Simulation summary

We ran HSE06 on Ca5V3O12 in Pnma and found that its calculated band gap is 0.00 eV.
We ran HSE06 on TaMoN2 in Pmmn and found that its calculated band gap is 0.00 eV.
When MgAuF5 in P-1 is calculated with HSE06, the calculated band gap is 4.45 eV.
We ran r2SCAN on Hf3TiN2 in C2/m and found that its calculated band gap is 0.00 eV.
When ZnBe3Te4 in P-43m is calculated with HSE06, the calculated band gap is 2.70 eV.
We ran r2SCAN on Sr2Au3Si in Cm and found that its calculated band gap is 0.00 eV.
We ran QSGW on InAl2N3 in Cmc21 and found that its calculated band gap is 4.64 eV.
When BaSr2O3 in P-3m1 is calculated with HSE06, the calculated band gap is 4.13 eV.
When Zr5Co4Ni in Cmcm is calculated with r2SCAN, the calculated band gap is 0.00 eV.
We ran PBE0 on Ba8Sr23ZrO32 in P4/mmm and found that its calculated band gap is 0.00 eV.
When Ca3Zn3Ga2 in Cmcm is calculated with r2SCAN, the calculated band gap is 0.00 eV.
When Li4Co3Ti3Nb2O16 in Cm is calculated with HSE06, the calculated band gap is 2.78 eV.